Computed values

formula; system; functional; remark; vacancy-hop activation energy relative to Pd self-diffusion (migration barrier difference minus binding energy) [eV]
substitutional silver on an palladium site in a-Pd₈₀Si₂₀; average over sites; r2SCAN meta-GGA; "this method missed its lab check; a learned potential made the glass; some hops differ from the host atom's; only 2 sites gave a value; sites were chosen for an easy hop of the host's atom"; -0.20